Calculations on F diffusion away from the bulk at the Si-terminated PtSi(011) surface (b < a < c, 1.3×10¹⁴ F atoms/cm², outward from the best site 2.37 to 4.73 Å down to the best site in the top 2.37 Å) with rev-vdW-DF2 (remark: not checked against measurements) yield a ZPE-uncorrected overall barrier of 1.11 eV, a ΔZPE‡ of -0.02 eV and a prefactor of the rate constant at 300 °C of 5.7e+12 s⁻¹.
With ωB97M-V//r2SCAN+rVV10, we obtain for the ligand transfer F* + SOCl2 → Cl* + SOFCl, which hands Cl to a top Ga atom (originally bonded to 5 F) on fivefold site of GaF$_{3}$(01$\bar{1}$2) (cell area 2.01 nm²) (remark: r2SCAN+rVV10 missed its lab check on barriers; a more strongly bound state lies off this path; the barrier may be largely the molecule's release from another site; the ligand ends on another atom) a maximum energy climb along the path through desorption, from any state to a later one of 1.07 eV.